r2SCAN meta-GGA gives rhombohedral CuHfF6 (space group R-3m) (with the lattice vectors of MnHfF6) an average DOS within approximately ±0.2 eV of the Fermi level of 0.932 states/eV per atom. HSE06 hybrid DFT gives monoclinic Li2PbSnS2Se2 (space group P2) ((001) plane strained biaxially by -0.75%) a unit-cell parameter a of 6.761 Å, a b-axis length of 6.820 Å, a c-axis length of 8.284 Å, a D_calc of 4.885 g/cc, an average nearest-neighbor distance of 2.503 Å and a smallest first-neighbour distance of sulfur of 2.387 Å. DFT (PBEsol) gives monoclinic Rb2BaPb2Te4 (space group C2/m) a formation enthalpy of -0.87 eV per atom. r2SCAN+D3(BJ) gives rhombohedral CH6BF4N3 (space group R3m) (under 3 GPa pressure) an orientationally averaged effective hole mass (harmonic average) of 2.917 m₀. rev-vdW-DF2 gives orthorhombic BNH5Br (space group Cmc2_1) a median of the energy distribution of optical transitions of 9.100 eV. N12-SX gives triclinic C2ClNO (space group P-1) a calculated band gap of 5.12 eV. DFT (PBEsol) predicts that orthorhombic CoPd2Ni5 (space group Cmmm) has a D_calc of 10.18 g/cc, an average nearest-neighbor distance of 2.527 Å, a unit-cell parameter a of 5.079 Å, a b-axis length of 7.150 Å, a c-axis length of 5.077 Å and a mean distance between the palladium site and the 12 closest atoms of 2.535 Å. r2SCAN meta-GGA gives tetragonal Co8Pt (space group I4/mmm) (ε_[110] = +1%, uniaxial) an average DOS within approximately ±0.2 eV of the Fermi level of 0.784 states/eV per atom, an electron spin polarization in an energy window around E_F of -67.50 % and a highest spin magnetic moment among all atomic sites of 1.894 Bohr magnetons. HSEsol gives orthorhombic Rh5Pt (space group Cmmm) a volume of 13.4 Å³ per atom. HSE06 hybrid DFT predicts that orthorhombic Rh6CoPt (space group Cmmm) has an average DOS within approximately ±0.2 eV of the Fermi level of 0.691 states/eV per atom, an electron spin polarization in an energy window around E_F of -2.77 % and a highest spin magnetic moment among all atomic sites of 2.493 Bohr magnetons. rVV10 gives orthorhombic Nb2MoWS8 (space group Pmm2) (remark: without LO-TO splitting) a highest Γ-point phonon frequency of 397 cm-1. HSE06 hybrid DFT gives YTeF (space group P63/mmc) (+1.2% uniaxial strain along [11-20]) a volume of 24.6 Å³ per atom. GW (G0W0 from HSE06) predicts that tetragonal Li2BaSiO4 (space group I-42m) has a lowest photon energy hν with α ≥ 10 μm⁻¹ of 8.607 eV, a reflectivity at 589 nm of 6.141 %, a refractive index at 589 nm of 1.659, an extinction coefficient k at 589 nm of 0.000, a refractive index at 193 nm of 1.815 and an extinction coefficient k at 193 nm of 0.000. r2SCAN+D3(BJ) predicts that trigonal SnZnSe2 (space group P3m1) has a unit-cell parameter a of 3.991 Å, a c-axis length of 15.94 Å, a D_calc of 5.167 g/cc, an average nearest-neighbor distance of 2.548 Å, a smallest first-neighbour distance of selenium of 2.361 Å and a maximum first-shell bond length around selenium of 2.732 Å. HSE06 hybrid DFT predicts that orthorhombic BaCaPb4 (space group Pnma) has a calculated band gap of 0.00 eV. r2SCAN meta-GGA gives cubic LiHfIrSi (space group F-43m) a formation enthalpy of -0.91 eV per atom. HSE06 hybrid DFT gives Ta3Nb7 (space group C2/m) (+1% biaxial strain in the (010) plane) an average DOS within approximately ±0.2 eV of the Fermi level of 1.168 states/eV per atom. PET-MAD-S 1.6 (machine-learned potential) gives trigonal InScPt2Ga2 (space group P-3m1) a volume of 17.3 Å³ per atom. r2SCAN meta-GGA predicts that rhombohedral BaCa3Ni6Cu2 (space group R3m) has a volume of 16.1 Å³ per atom. rev-vdW-DF2 gives ZrTeBrI (space group R3m) a formation enthalpy of -0.78 eV per atom. DFT (PBEsol) gives monoclinic La2TaNbO8 (space group C2) a Voigt–Reuss–Hill shear modulus of 60.12 GPa, an E_Hill of 157.2 GPa, a ν_H of 0.308, an aggregate compressional wave velocity V_P of 5.596 km/s and a polycrystalline shear wave velocity of 2.950 km/s. GW (G0W0 from PBEsol) predicts that monoclinic S (space group P2_1/c) (biaxially strained by +2% in the (010) plane, cell otherwise fixed) has a calculated minimum direct band gap of 3.668 eV. r2SCAN+D4 predicts that monoclinic C12Cl8N4S2 (space group C2/m) has a formation enthalpy of 0.23 eV per atom. DFT (PBEsol) predicts that tetragonal NiCo6In (space group P4/mmm) has a Voigt–Reuss–Hill shear modulus of 72.59 GPa, an E_Hill of 194.1 GPa, an elastic stiffness constant C11 of 252.9 GPa, an elastic stiffness constant C12 of 171.9 GPa, an elastic stiffness constant C13 of 170.6 GPa and an elastic stiffness constant C33 of 249.7 GPa. HSE06 hybrid DFT predicts that tetragonal Fe4CoPd3 (space group P4/mmm) (remark: doubtful: it relaxed to a cell whose proportions differ from the given one's by over 8%) has a magnetic moment per atom of 2.06 μ_B/atom. SG4 predicts that CaLaN (space group P4/nmm) has a formation enthalpy of -0.70 eV per atom. r2SCAN meta-GGA predicts that tetragonal Ca2Cu2ZnO2S2 (space group I4/mmm) ((100) plane strained biaxially by +1.5%) has a c-axis length of 17.34 Å, a D_calc of 4.578 g/cc, an average nearest-neighbor distance of 2.264 Å, a smallest first-neighbour distance of oxygen of 1.940 Å, a maximum first-shell bond length around oxygen of 1.989 Å and a (100) out-of-plane strain of -0.989 %. SevenNet-l3i5 (machine-learned potential) predicts that tetragonal LaPtPdIn2 (space group P4/nmm) has a volume of 23.0 Å³ per atom. PET-OMat-S (machine-learned potential) predicts that cubic VGe (space group P2_13) has a formation enthalpy of -0.24 eV per atom. DFT-LDA gives hexagonal Zr2FeAl3 (space group P6_3/mmc) (remark: not the ground state; doubtful) a magnetic moment per atom of 0.00 μ_B/atom. DFT (PBEsol) gives rhombohedral Co3Ni (space group R-3m) a unit-cell parameter a of 2.447 Å, a c-axis length of 24.05 Å, a D_calc of 9.404 g/cc, an average nearest-neighbor distance of 2.444 Å, a smallest first-neighbour distance of cobalt of 2.443 Å and a maximum first-shell bond length around cobalt of 2.461 Å. WC gives hexagonal CdAg3 (space group P6_3/mmc) (with the lattice vectors of PdAg3) a calculated band gap of 0.00 eV.